* bilayer of GaSe-type Ga2SSe (S-Ga-Ga-Se from the bottom) on ZrS2 in AbC BaaB stacking, stacking notation starts at the bottom, capitals mark anions, common in-plane lattice imposed on the layers: rev-vdW-DF2 (remark: not checked against measurements; sensitive to the choice of valence shells) energy relative to AbC AccA stacking 11.53 meV per unit cell, interlayer distance between facing atomic planes 3.071 Å
* bilayer of GaSe-type Ga2SeTe (Te-Ga-Ga-Se from the bottom) on SnSe2 in AbC BaaB stacking, stacking notation starts at the bottom, capitals mark anions, common in-plane lattice imposed on the layers: DFT-LDA (remark: not checked against measurements; rough, as the gap is nearly or fully closed) energy relative to AbC AccA stacking 22.83 meV per unit cell, interlayer distance between facing atomic planes 3.090 Å, dipole potential step (upper vacuum relative to lower vacuum) 112.0 mV, in-plane rigid-layer mode frequency 14.6 cm-1, LB mode frequency (rigid-layer approximation) 25.1 cm-1
* bilayer of GaSe-type GaInS2 (S-Ga-In-S from the bottom) on HfSe2 in AbC BaaB stacking, stacking notation starts at the bottom, capitals mark anions, common in-plane lattice imposed on the layers: rev-vdW-DF2 (remark: not checked against measurements; sensitive to the choice of valence shells) energy relative to AbC AccA stacking 10.42 meV per unit cell, interlayer distance between facing atomic planes 3.119 Å